DFT results

When monoclinic Mo₂Nb₂SSe₅ (#6) is calculated with PET-OMat-S (machine-learned potential), the shear modulus (VRH average) is 36.11 GPa, the E_VRH is 90.05 GPa, the ω_max(Γ) of the simulation cell is 319.5 1/cm, the formation energy referenced to the P21/m phases of NbMoSe₃ and NbMoS₃ is 26.97 meV/atom, the Poisson's ratio from the Hill-averaged bulk and shear moduli is 0.247 and the polycrystalline longitudinal sound velocity is 3.969 km s⁻¹.

We ran PET-OMat-S (machine-learned potential) on monoclinic Al₇P₃Sb₄ (#5) and found that its shear modulus (VRH average) is 35.24 GPa, its E_VRH is 88.64 GPa and its ω_max(Γ) of the simulation cell is 403.7 1/cm.